Simulation summary

[PBE+D3] distrontium cuprate [Immm, no. 71]: DOS within ~0.2 eV of EF = 0.121 states/eV per atom
[rev-vdW-DF2] NbWMo2Se8 [Pmm2, no. 25], +3% (010) biaxial strain, out-of-plane dimension fixed: strain energy per atom = 23.18 meV per atom, direction-averaged in-plane stress σip (positive for tension) = 5.452 GPa